diamond cubic silicon, pair made of nitrogen at a substitutional site and germanium at a substitutional site (NSi–GeSi), charge 0, spin 1/2, about C3v symmetry, nucleus: Si with 4 Si at 2.35 to 2.36 Å, 7.8 Å from the atom with the most spin, mean of 3 alike; PBEsol on HSE06 geometries (remark: sensitive to the k-mesh); ∫(ρ↑ − ρ↓) dV over the atom's Voronoi cell: 0.005 electrons